rev-vdW-DF2 run on HfN (P63mc, hexagonal), (11-20) face, 6.9 Å thick layer finished: theoretical electronic band gap = 0.00 eV [experimental value: bulk HfN (Fm-3m): band gap 0 eV (a metal, no gap)]
PBE+D3(BJ) run on wurtzite AlAs (P63mc), (10-10) surface, 13.8 Å film finished: theoretical electronic band gap = 1.53 eV [experimental value: bulk AlAs (F-43m): band gap 2.16 eV (approximate)]
HSEsol run on MgHgSeTe (P3m1), (11-20) surface, 8.9 Å film finished: theoretical electronic band gap = 2.03 eV
HSE06@PBE run on ordered W0.5Mo0.5O2Br2 (Pm, monoclinic), sheet, 1 layer thick finished: theoretical electronic band gap = 2.20 eV
LDA run on TiRhCl6 (C2, monoclinic), sheet, 2 layers thick (remark: doubtful: the gap is so narrow that the bands may be crossed or inverted) finished: theoretical electronic band gap = 0.10 eV
PBE run on hexagonal Na3P (P63/mmc), (0001) surface, 8.8 Å film finished: theoretical electronic band gap = 0.50 eV
HSE03 run on InN, (110) film, about 8 Å thick finished: theoretical electronic band gap = 0.00 eV
vdW-DF-C09 run on PdRuSi (P-62m, hexagonal) finished: theoretical electronic band gap = 0.00 eV